DFT results

* amorphous Al2O3 on amorphous In3GaZn2O8, O vacancy with added F (charge +1; 1.8 Å into the amorphous Al2O3 from the interface; nearest its centre are F at 0.0 Å, Al at 1.8 Å and Al at 1.9 Å) in a stack: PBEsol on HSE06 geometries (remark: atoms' shifts narrowly missed their lab check; one small model of the interface; includes a wider rearrangement of the stack) initial-state shift in the 2p binding energy of one zinc atom caused by the defect centered 3.4 Å away 0.05 eV, initial-state shift in the 2p binding energy of one aluminum atom caused by the defect centered 3.4 Å away 0.09 eV, initial-state shift in the 1s binding energy of one oxygen atom caused by the defect centered 3.5 Å away 0.31 eV, initial-state shift in the 1s binding energy of one oxygen atom caused by the defect centered 3.6 Å away 0.02 eV